Formula; Space group; Theory; Result
Ca2Ni4GaGe3; P-4m2; r²SCAN; "elastic constant (C11) 171 GPa; elastic constant (C12) 48.3 GPa; elastic constant (C13) 92.8 GPa; elastic constant (C33) 151 GPa; elastic constant (C44) 50.1 GPa; elastic constant (C66) 30.6 GPa"
Y₄Al₄O₁₁; #6; r²SCAN; elastic constant (C46) 1.6 GPa